r2SCAN+rVV10 run on CaInP (P4/nmm) finished: interband contribution to ε_2 at 3 eV = 7.1, interband contribution to ε_2 at 5 eV = 8.6
r2SCAN meta-GGA run on Ti2Fe2Ru2GaAl (P-4m2) finished: mean atomic volume = 13.4 Å3/atom
r2SCAN meta-GGA run on Mg3Ag4In2 (P-3m1) finished: heat of formation = -0.15 eV per atom
r2SCAN+U run on LiCoF4 (P2_1/c) finished: mean net atomic charge of Li from Bader analysis = 0.92 e, mean net atomic charge of Co from Bader analysis = 2.01 e, mean net atomic charge of F from Bader analysis = -0.73 e
r2SCAN meta-GGA run on Mg3Pt2 (P-3m1) finished: CIELAB lightness L* = 81, CIELAB a* (+ red, − green) = 0.00, colour coordinate b* = -2, metric chroma C*_ab = 2
r2SCAN+rVV10 run on AcInSe3 (C2/m) finished: indium 5s occupation number per atom = 1.0, In 5s-band center vs. VBM (occupied states) = -5.98 eV, indium 5p occupation number per atom = 1.6, actinium 6d occupation number per atom = 1.7, actinium 5f occupation number per atom = 0.4, Ac 5f-band center vs. VBM (occupied states) = -2.67 eV
r2SCAN meta-GGA run on Sc2ZnB2 (Cmmm) finished: heat of formation = -0.61 eV per atom
r2SCAN meta-GGA run on Zr2Co5ZnB2 (P4/mbm) finished: absolute value of eQV_zz/h at the zinc nucleus = 5.60 MHz, max. NQR freq. (Zn) = 1.68 MHz, electric field gradient (EFG) V_zz at boron nuclei = -0.17 ×10²¹ V/m², electric field gradient asymmetry η at the boron nucleus = 0.90, absolute value of eQV_zz/h at the boron nucleus = 0.163 MHz, max. NQR freq. (B) = 0.092 MHz
r2SCAN+rVV10 run on Rb2LiNp3S8 (P1) finished: distance between the nearest neptunium and sulfur atoms = 2.56 Å, distance between the nearest lithium and sulfur atoms = 2.67 Å, distance between the nearest rubidium and sulfur atoms = 3.28 Å
r2SCAN meta-GGA run on Sr2ZnAl3 (Cm) finished: small-sphere absorption in water over the 400–700 nm range = 12 μm²/μm³, small-sphere absorption in water over the 700–1350 nm range = 4.6 μm²/μm³
r2SCAN meta-GGA run on La2PdSn4 (Amm2) finished: electric field gradient (EFG) V_zz at palladium nuclei = 1.00 ×10²¹ V/m², electric field gradient asymmetry η at the palladium nucleus = 0.45, absolute value of eQV_zz/h at the palladium nucleus = 15.9 MHz, max. NQR freq. (Pd) = 4.61 MHz
r2SCAN meta-GGA run on La2PtAu (Amm2) finished: mean net atomic charge of La from Bader analysis = 1.50 e, mean net atomic charge of Pt from Bader analysis = -1.60 e, mean net atomic charge of Au from Bader analysis = -1.40 e
r2SCAN+rVV10 run on Pu2BrCl8 (P-1) finished: hole DOS effective mass = 9.2 m_e, N_V (300 K) = 7e+20 per cm³, VB1–VB2 splitting in the spin channel of the VBM = 0.00 eV
r2SCAN meta-GGA run on SrLaAgSi3 (Fmmm) finished: ω_p = 2.58 eV, r.m.s. Fermi speed = 3.57 ×10⁵ m/s, product of resistivity and mean free path = 28.0 ×10⁻¹⁶ Ω m², minimum plasma frequency = 2.01 eV, largest principal plasma frequency = 3.15 eV, ρλ product along the best axis = 19.1 ×10⁻¹⁶ Ω m²
r2SCAN meta-GGA run on BaNiZrS3 (Cmcm) finished: opaque-surface solar absorptance α_sol = 64 %, fraction of daylight transmitted by a 10-nm-thick film = 40 %, energy width ΔE of the hyperbolic window = 0.00 eV, interband ε_2 averaged over 800–2500 nm = 5.4
r2SCAN meta-GGA run on MoNi7 (P-6m2) (remark: metallic, and in good metals electrons carry most of the heat) finished: ratio of bulk modulus to shear modulus = 2.68, longitudinal elastic wave velocity (v_l) = 6.08 km s⁻¹, v_t = 3.04 km s⁻¹, Debye velocity = 3.41 km s⁻¹, Debye temperature = 456 K, glass limit of κ_lat = 1.4 W/(m·K)
r2SCAN meta-GGA run on Y3Ga4Al2 (C2/m) finished: small-sphere absorption in water over the 400–700 nm range = 13 μm²/μm³, small-sphere absorption in water over the 700–1350 nm range = 7.0 μm²/μm³
r2SCAN meta-GGA run on PtAg2Au2 (P-1) finished: Fermi-level density of states = 0.27 per eV per atom
r2SCAN meta-GGA run on Nd3Tl5 (Cmcm) finished: interband contribution to ε_2 at 0.5 eV = 60, interband contribution to ε_2 at 0.75 eV = 45, interband contribution to ε_2 at 1 eV = 41, interband contribution to ε_2 at 1.25 eV = 31, interband contribution to ε_2 at 1.5 eV = 27, interband contribution to ε_2 at 2 eV = 21
r2SCAN meta-GGA run on Na4SeO5 (P-1) finished: effective mass of conduction electrons along a direction inclined 23° to the reciprocal lattice vector a* = 0.57 m_e, electron effective mass at 12° from the normal to the ac plane = 0.59 m_e, effective electron mass at 5° to the [10−1] direction = 0.61 m_e
r2SCAN meta-GGA run on Cs2KPa2O7 (I4/mmm) finished: protactinium 5f occupation number per atom = 1.6, occupied Pa 5f band centre relative to E_F = -1.50 eV, oxygen 2p occupation number per atom = 4.7, occupied O 2p band centre relative to E_F = -1.63 eV
r2SCAN meta-GGA run on CaNi4Sn2 (I4/mcm) finished: interband contribution to ε_2 at 3 eV = 11, interband contribution to ε_2 at 5 eV = 8.0
r2SCAN meta-GGA run on BiMgTaO5 (Pbca) finished: VB1–VB2 splitting = 0.00 eV
r2SCAN+U run on LiInMo3O8 (P3m1) finished: electron effective mass in the ab plane = 4.2 m_e, electron effective mass along [001] = 7.2 m_e
r2SCAN meta-GGA run on Sr3Ag4In4 (Immm) finished: interband contribution to ε_2 at 0.5 eV = 69, interband contribution to ε_2 at 0.75 eV = 38, interband contribution to ε_2 at 1 eV = 33, interband contribution to ε_2 at 1.25 eV = 24, interband contribution to ε_2 at 1.5 eV = 17, interband contribution to ε_2 at 2 eV = 15
r2SCAN meta-GGA run on Ba2Pd6ZnP (R-3m) finished: interband contribution to ε_2 at 3 eV = 9.9, interband contribution to ε_2 at 5 eV = 5.2
r2SCAN meta-GGA run on K2Ga2As2O7 (Imm2) finished: avg. Bader vol. (K) = 22.3 Å3, avg. Bader vol. (Ga) = 9.4 Å3, avg. Bader vol. (As) = 20.7 Å3, avg. Bader vol. (O) = 17.5 Å3
r2SCAN meta-GGA run on ScRuRh2B (P4/mmm) finished: interband contribution to ε_2 at 3 eV = 24, interband contribution to ε_2 at 5 eV = 10
r2SCAN+rVV10 run on Rb3Ce3ZrSe8 (R-3m) finished: heat of formation = -1.91 eV per atom
r2SCAN+rVV10 run on K2Cu2Te5 (Cmcm) finished: interband contribution to ε_2 at 0.5 eV = 7.0, interband contribution to ε_2 at 0.75 eV = 8.3, interband contribution to ε_2 at 1 eV = 7.3, interband contribution to ε_2 at 1.25 eV = 8.9, interband contribution to ε_2 at 1.5 eV = 7.6, interband contribution to ε_2 at 2 eV = 9.0
r2SCAN meta-GGA run on Nb3Mo5 (Im-3m) finished: heat of formation = -0.11 eV per atom
r2SCAN meta-GGA run on SrMg4Pd (Pmma) finished: absolute value of eQV_zz/h at the palladium nucleus = 50.6 MHz, max. NQR freq. (Pd) = 14.0 MHz